Simulation summary

Compound; Symmetry; Method; Result
CuPt-ordered InAs0.5P0.5; -; r2SCAN; "fixed-lattice dE_VBM/dT at 300 K 0.15 meV/K; zero-point renormalization of the valence band maximum at fixed lattice parameters 20 meV; VBM renormalization at 300 K without thermal expansion 54 meV"
cubic perovskite RbMgF3; -; r2SCAN; "fixed-lattice dE_VBM/dT at 300 K 0.85 meV/K; zero-point renormalization of the valence band maximum at fixed lattice parameters 493 meV; VBM renormalization at 300 K without thermal expansion 628 meV"
Rb2HgS2 (rubidium mercury sulfide); No. 57; r2SCAN; "slope of the CB edge energy vs. temperature at T = 300 K in a fixed cell -0.62 meV/K; CBM ZPR (fixed lattice) -98 meV; conduction band edge shift at 300 K (fixed lattice) -240 meV"
Sc2GeTe4; No. 12; r2SCAN; "slope of the CB edge energy vs. temperature at T = 300 K in a fixed cell -0.04 meV/K; CBM ZPR (fixed lattice) -17 meV; conduction band edge shift at 300 K (fixed lattice) -21 meV"
MgO; Fm-3m; r2SCAN; "fixed-lattice dE_VBM/dT at 300 K 0.22 meV/K; zero-point renormalization of the valence band maximum at fixed lattice parameters 335 meV; VBM renormalization at 300 K without thermal expansion 361 meV"
MgAl2GeN4; No. 121; r2SCAN; "slope of the CB edge energy vs. temperature at T = 300 K in a fixed cell -0.21 meV/K; CBM ZPR (fixed lattice) -145 meV; conduction band edge shift at 300 K (fixed lattice) -176 meV"
Li6WN4 (lithium tungsten nitride); No. 137; r2SCAN; "slope of the CB edge energy vs. temperature at T = 300 K in a fixed cell -0.24 meV/K; CBM ZPR (fixed lattice) -236 meV; conduction band edge shift at 300 K (fixed lattice) -267 meV"
spinel MgSc2Te4; -; r2SCAN; "fixed-lattice dE_VBM/dT at 300 K 0.13 meV/K; zero-point renormalization of the valence band maximum at fixed lattice parameters 26 meV; VBM renormalization at 300 K without thermal expansion 55 meV"
wurtzite MgSe; -; r2SCAN; "fixed-lattice dE_VBM/dT at 300 K 0.49 meV/K; zero-point renormalization of the valence band maximum at fixed lattice parameters 100 meV; VBM renormalization at 300 K without thermal expansion 206 meV"
Co3InSnS2; R-3m; r2SCAN; "slope of the CB edge energy vs. temperature at T = 300 K in a fixed cell -0.12 meV/K; CBM ZPR (fixed lattice) -21 meV; conduction band edge shift at 300 K (fixed lattice) -46 meV"
Ga4Sb3As; I-42m; r2SCAN; "fixed-lattice dE_VBM/dT at 300 K 0.12 meV/K; zero-point renormalization of the valence band maximum at fixed lattice parameters 14 meV; VBM renormalization at 300 K without thermal expansion 40 meV"
Na3GaS3 (sodium gallium sulfide); No. 14; r2SCAN; "slope of the CB edge energy vs. temperature at T = 300 K in a fixed cell -0.53 meV/K; CBM ZPR (fixed lattice) -110 meV; conduction band edge shift at 300 K (fixed lattice) -220 meV"
Sr6YAl(BO3)6; No. 148; r2SCAN; "slope of the CB edge energy vs. temperature at T = 300 K in a fixed cell -0.55 meV/K; CBM ZPR (fixed lattice) -275 meV; conduction band edge shift at 300 K (fixed lattice) -369 meV"
ordered Mg0.5Zn0.5Se; No. 26; r2SCAN; "fixed-lattice dE_VBM/dT at 300 K 0.32 meV/K; zero-point renormalization of the valence band maximum at fixed lattice parameters 63 meV; VBM renormalization at 300 K without thermal expansion 133 meV"
Fr2PdCl6 (francium palladium chloride); No. 225; r2SCAN; "slope of the CB edge energy vs. temperature at T = 300 K in a fixed cell -0.64 meV/K; CBM ZPR (fixed lattice) -111 meV; conduction band edge shift at 300 K (fixed lattice) -244 meV"
zinc-blende GeSi; F-43m; r2SCAN; "slope of the CB edge energy vs. temperature at T = 300 K in a fixed cell -0.14 meV/K; CBM ZPR (fixed lattice) -28 meV; conduction band edge shift at 300 K (fixed lattice) -55 meV"